DFT results

* Si(001)-(2×1):H surface, apart from the reacting sites, reaction SiH3Cl(g) → SiH3* + Cl* (dissociative adsorption) at the two atoms of one dimer (bare Ge and bare Ge), 2.36 nm² cell: transition-state theory on ωB97M-V//r²SCAN+rVV10 (remark: r2SCAN+rVV10 missed its lab check on barriers) log10(k/s⁻¹) from the adsorbed state at 800 °C 9.5, log10(k/s⁻¹) from the adsorbed state at 1000 °C 9.8
* otherwise clean GaAs(001) with the β2(2×4) reconstruction, reaction PH2* → PH* + H* (decomposition of an adsorbed fragment; the group's H moves to a surface As atom that is three or more bonds from its site, and its P atom bonds to a surface Ga atom that is two bonds from its site) at a threefold atom at the trench's edge and the dimer atom that it bears (Ga-PH2 and As-H), 2.55 nm² cell: transition-state theory on rev-vdW-DF2//r²SCAN+rVV10 (remark: r2SCAN+rVV10 missed its lab check on barriers) log10 of the rate constant in s⁻¹ at 400 °C 4.7, log10 of the rate constant in s⁻¹ at 550 °C 5.9, log10 of the rate constant in s⁻¹ at 700 °C 6.8
* Mo(110) with a terrace F coverage of 0.9 nm⁻², etch step *MoO2F + *F → MoO2F2(g) (the Mo is an adatom, and takes F from the terrace), 1.12 nm² cell: transition-state theory on rev-vdW-DF2//r²SCAN+rVV10 (remark: not checked against measurements; the products lie above the transition state) log10 of the rate constant for crossing the barrier (in s⁻¹) at 25 °C 0.6, log10 of the rate constant for crossing the barrier (in s⁻¹) at 250 °C 5.7, log10 of the rate constant for crossing the barrier (in s⁻¹) at 600 °C 8.4
* β-Ga2O3(010), hydroxylated, terminal OH 5.8 nm⁻², bridging OH 5.8 nm⁻², reaction O-H* + MgCp2 → O-Mg(C5H5)* + CpH (first ligand exchange), 1.37 nm² cell: transition-state theory on rev-vdW-DF2//r²SCAN+rVV10 (remark: r2SCAN+rVV10 missed its lab check on barriers; a higher saddle may lie on the way; the products lie above the transition state) log10(k/s⁻¹) from the adsorbed state at 100 °C 11.4, log10(k/s⁻¹) from the adsorbed state at 200 °C 11.6, log10(k/s⁻¹) from the adsorbed state at 300 °C 11.8, log10(k/s⁻¹) from the adsorbed state at 400 °C 11.9
* otherwise H-terminated 4H-SiC(0001) with bilayer steps, reaction NH3(g) → NH2* + H* (dissociative adsorption; NH2 goes to the Si atom and H to the C atom) at an atom of a step's edge and a top atom bonded to it (bare C and bare Si), 2.62 nm² cell: transition-state theory on rev-vdW-DF2//r²SCAN+rVV10 (remark: r2SCAN+rVV10 missed its lab check on barriers) log10(k/s⁻¹) from the adsorbed state at 1100 °C 10.8, log10(k/s⁻¹) from the adsorbed state at 1350 °C 11.1, log10(k/s⁻¹) from the adsorbed state at 1600 °C 11.4
* hydroxylated (001) surface of monoclinic HfO2, bearing 7.6 bridging OH groups per square nanometre, reaction O-H* + Ti(OiPr)4 → O-Ti(OiPr)3* + iPrOH (first ligand exchange), 1.06 nm² cell: transition-state theory on HSE06-D3(BJ)//r²SCAN+rVV10 (remark: r2SCAN+rVV10 missed its lab check on barriers; a lower path may exist; crowded by its periodic images) log10(k/s⁻¹) from the adsorbed state at 100 °C 7.9, log10(k/s⁻¹) from the adsorbed state at 200 °C 9.0, log10(k/s⁻¹) from the adsorbed state at 300 °C 9.7, log10(k/s⁻¹) from the adsorbed state at 400 °C 10.1
* Si(100)-(2×1) surface with every surface dimer terminated by one H per atom, etch step (*Si)2Si(OH)2 + H2O(g) + H2O(g) → (*Si)Si(OH)3 + *SiH + H2O(g) (H2O breaking the Si-Si back bond, with a second H2O as the proton's relay; once the site has reacted with 1 H2O), 1.18 nm² cell: transition-state theory on HSE06-D3(BJ)//r²SCAN+rVV10 with a ωB97M-V cluster correction (remark: r2SCAN+rVV10 missed its lab check on barriers) log10(k/s⁻¹) from the adsorbed state at 25 °C -12.4, log10(k/s⁻¹) from the adsorbed state at 250 °C -2.4, log10(k/s⁻¹) from the adsorbed state at 600 °C 2.9
* clean 2×1 Si(001) with all top-layer sites occupied by germanium, reaction Al (adatom) + Ge (top layer) → Al (top layer) + Ge (adatom) (an adatom's exchange into the top layer), 2.36 nm² cell: transition-state theory on RPBE//r²SCAN+rVV10 (remark: not checked against measurements) log10 of the rate constant in s⁻¹ at 400 °C 9.1, log10 of the rate constant in s⁻¹ at 600 °C 10.0, log10 of the rate constant in s⁻¹ at 800 °C 10.5, log10 of the rate constant in s⁻¹ at 1000 °C 10.9
* clean InP(110), reaction PH2C(CH3)3(g) → PHC(CH3)3* + H* (dissociative adsorption; PHC(CH3)3 goes to the In atom and H to the P atom) at two top atoms that surface each other across a trough (bare In and bare P), 1.47 nm² cell: transition-state theory on r²SCAN+rVV10 (remark: this method missed its lab check on barriers) log10(k/s⁻¹) from the adsorbed state at 400 °C 8.3, log10(k/s⁻¹) from the adsorbed state at 550 °C 9.1, log10(k/s⁻¹) from the adsorbed state at 700 °C 9.7
* amorphous SiO2 with 4.1×10¹⁴ OH/cm², reaction O-H* + O-Zr(NEtMe)3* → (O)2Zr(NEtMe)2* + HNEtMe (later ligand exchange; following O-H* + Zr(NEtMe)4 → O-Zr(NEtMe)3* + HNEtMe; the grafted Zr is bonded to one O of the surface), 1.45 nm² cell: transition-state theory on ωB97M-V//r²SCAN+rVV10 (remark: r2SCAN+rVV10 missed its lab check on barriers; may be largely strain; one patch of a glass that a learned potential made) log10 of the rate constant in s⁻¹ at 100 °C 10.3, log10 of the rate constant in s⁻¹ at 200 °C 10.9, log10 of the rate constant in s⁻¹ at 300 °C 11.3, log10 of the rate constant in s⁻¹ at 400 °C 11.5
* Ge(111) with a single hydrogen atom chemisorbed on each first-layer germanium atom, etch step (*Ge)3GeH + HF(g) + H2O(g) → (*Ge)2GeHF + *GeH + H2O(g) (HF breaking the Ge-Ge back bond, with H2O as the proton's relay), 1.25 nm² cell: transition-state theory on rev-vdW-DF2//r²SCAN+rVV10 (remark: r2SCAN+rVV10 missed its lab check on barriers) log10(k/s⁻¹) for barrier crossing from the adsorbed state at 25 °C -21.8, log10(k/s⁻¹) for barrier crossing from the adsorbed state at 250 °C -7.6, log10(k/s⁻¹) for barrier crossing from the adsorbed state at 600 °C -0.1
* hydroxylated (-111) surface of monoclinic ZrO2, bearing 4.5 bridging OH groups per square nanometre, reaction O-H* + Hf(NEtMe)4 → O-Hf(NEtMe)3* + HNEtMe (first ligand exchange), 1.33 nm² cell: transition-state theory on r²SCAN+rVV10 (remark: this method missed its lab check on barriers; crowded by its periodic images) log10(k/s⁻¹) from the adsorbed state at 100 °C 10.5, log10(k/s⁻¹) from the adsorbed state at 200 °C 11.0, log10(k/s⁻¹) from the adsorbed state at 300 °C 11.3, log10(k/s⁻¹) from the adsorbed state at 400 °C 11.5
* amorphous Ta2O5 with 4.7×10¹⁴ OH/cm², reaction O-H* + AlMe2Cl → O-AlMeCl* + CH4 (first ligand exchange), 1.27 nm² cell: transition-state theory on HSE06-D3(BJ)//r²SCAN+rVV10 (remark: r2SCAN+rVV10 missed its lab check on barriers; one patch of a glass that a learned potential made; other bonds change too) log10(k/s⁻¹) from the adsorbed state at 100 °C 3.9, log10(k/s⁻¹) from the adsorbed state at 200 °C 5.7, log10(k/s⁻¹) from the adsorbed state at 300 °C 6.9, log10(k/s⁻¹) from the adsorbed state at 400 °C 7.7
* α-AlF3(01-12) carrying one AlF3 adspecies, ligand transfer F* + Si(CH3)4 → CH3* + SiF(CH3)3, which hands CH3 to the added Al atom (originally bonded to 5 F), 1.92 nm² cell: transition-state theory on HSE06-D3(BJ)//r²SCAN+rVV10 (remark: r2SCAN+rVV10 missed its lab check on barriers; a higher saddle may lie on the way; the barrier may be largely the molecule's release from another site) log10(k/s⁻¹) from the adsorbed state at 150 °C -4.8, log10(k/s⁻¹) from the adsorbed state at 250 °C -1.3, log10(k/s⁻¹) from the adsorbed state at 350 °C 1.1
* W(110) with a terrace F coverage of 3.5 nm⁻², etch step *WO2 + *F → WO2F(g) (the W is an adatom, and takes F from the terrace), 1.13 nm² cell: transition-state theory on rev-vdW-DF2//r²SCAN+rVV10 (remark: not checked against measurements; a higher saddle may lie on the way; the products lie above the transition state) log10 of the rate constant for crossing the barrier (in s⁻¹) at 25 °C -2.6, log10 of the rate constant for crossing the barrier (in s⁻¹) at 250 °C 3.9, log10 of the rate constant for crossing the barrier (in s⁻¹) at 600 °C 7.4
* Ti(0001) with a terrace F coverage of 0.8 nm⁻², etch step *TiF2 + *F → TiF3(g) (the Ti is an adatom, and takes F from the terrace), 1.19 nm² cell: transition-state theory on r²SCAN+rVV10 (remark: not checked against measurements; r2SCAN+rVV10's magnetism here may be an artefact; the products lie above the transition state) log10 of the rate constant for crossing the barrier (in s⁻¹) at 25 °C 2.5, log10 of the rate constant for crossing the barrier (in s⁻¹) at 250 °C 7.0, log10 of the rate constant for crossing the barrier (in s⁻¹) at 600 °C 9.4
* β-Si3N4 (0001) surface with NH2 and NH densities of 6.0 and 6.0 nm⁻², respectively, reaction N-H* + HfCp(NMe2)3 → N-Hf(NMe2)3* + CpH (first ligand exchange), 1.50 nm² cell: transition-state theory on ωB97M-V//r²SCAN+rVV10 (remark: r2SCAN+rVV10 missed its lab check on barriers; a higher saddle may lie on the way) log10(k/s⁻¹) from the adsorbed state at 100 °C -16.3, log10(k/s⁻¹) from the adsorbed state at 200 °C -10.1, log10(k/s⁻¹) from the adsorbed state at 300 °C -6.1, log10(k/s⁻¹) from the adsorbed state at 400 °C -3.2
* Cu(111) with 4.6 F per nm² on its terrace, etch step *CuF + *F → CuF2(g) (the Cu is an adatom, and takes F from the terrace), 0.88 nm² cell: transition-state theory on RPBE//r²SCAN+rVV10 (remark: not checked against measurements; the products lie above the transition state) log₁₀ k at 25 °C (k in s⁻¹, from the initial state) 11.1, log₁₀ k at 250 °C (k in s⁻¹, from the initial state) 12.0
* otherwise clean Si(001)-2×1, with one As atom in the nearest like top site that isn't bonded to the site, reaction H* + H* → H2(g) (recombinative desorption) at the two atoms of one dimer (Si-H and Si-H), 2.36 nm² cell: transition-state theory on r²SCAN+rVV10 (remark: this method missed its lab check on barriers) log10 of the rate constant in s⁻¹ at 400 °C -5.4, log10 of the rate constant in s⁻¹ at 600 °C -1.0, log10 of the rate constant in s⁻¹ at 800 °C 1.7, log10 of the rate constant in s⁻¹ at 1000 °C 3.6
* otherwise clean Si(001)-2×1, with one P atom in the nearest like top site that isn't bonded to the site, reaction SiH2* → SiH* + H* (decomposition of an adsorbed fragment; the group's H moves to a surface Si atom that is two bonds from its site) bridging the two atoms of one dimer (Si and Si), 2.36 nm² cell: transition-state theory on r²SCAN+rVV10 (remark: this method missed its lab check on barriers) log10 of the rate constant in s⁻¹ at 400 °C 7.4, log10 of the rate constant in s⁻¹ at 600 °C 8.7, log10 of the rate constant in s⁻¹ at 800 °C 9.5, log10 of the rate constant in s⁻¹ at 1000 °C 10.1
* Nb(110) with 3.3 F per nm² on its terrace, etch step *NbOF + *F → NbOF2(g) (the Nb is an adatom, and takes F from the terrace), 1.23 nm² cell: transition-state theory on rev-vdW-DF2//r²SCAN+rVV10 (remark: not checked against measurements; a higher saddle may lie on the way; its electronic state is in doubt; the products lie above the transition state) log10 of the rate constant for crossing the barrier (in s⁻¹) at 25 °C 3.8, log10 of the rate constant for crossing the barrier (in s⁻¹) at 250 °C 7.9, log10 of the rate constant for crossing the barrier (in s⁻¹) at 600 °C 10.0
* bare Si(001)-2×1 surface with one Ga atom occupying the closest equivalent top-layer position that has no bond to the site, reaction PH3(g) → PH2* + H* (dissociative adsorption) at the two atoms of one dimer (bare Si and bare Si), 2.36 nm² cell: transition-state theory on HSE06-D3(BJ)//r²SCAN+rVV10 (remark: r2SCAN+rVV10 missed its lab check on barriers; the adsorbed state is at another site) log10(k/s⁻¹) from the adsorbed state at 400 °C 6.4, log10(k/s⁻¹) from the adsorbed state at 600 °C 7.8, log10(k/s⁻¹) from the adsorbed state at 800 °C 8.7, log10(k/s⁻¹) from the adsorbed state at 1000 °C 9.3
* otherwise unpassivated GaN(10-10) surface, reaction H* + H* → H2(g) (recombinative desorption) at two bonded surface atoms (Al-H and N-H), 1.32 nm² cell: transition-state theory on rev-vdW-DF2//r²SCAN+rVV10 (remark: r2SCAN+rVV10 missed its lab check on barriers) log10 of the rate constant in s⁻¹ at 700 °C 4.2, log10 of the rate constant in s⁻¹ at 900 °C 5.7, log10 of the rate constant in s⁻¹ at 1100 °C 6.9
* otherwise clean Ge(001)-2×1 having one Sn atom as dimer partner of the first atom, reaction H* + H* → H2(g) (recombinative desorption) at neighbouring atoms of two dimers in one row (Ge-H and Ge-H), 2.56 nm² cell: transition-state theory on HSE06-D3(BJ)//r²SCAN+rVV10 (remark: r2SCAN+rVV10 missed its lab check on barriers) log10 of the rate constant in s⁻¹ at 300 °C -0.4, log10 of the rate constant in s⁻¹ at 400 °C 1.6, log10 of the rate constant in s⁻¹ at 500 °C 3.1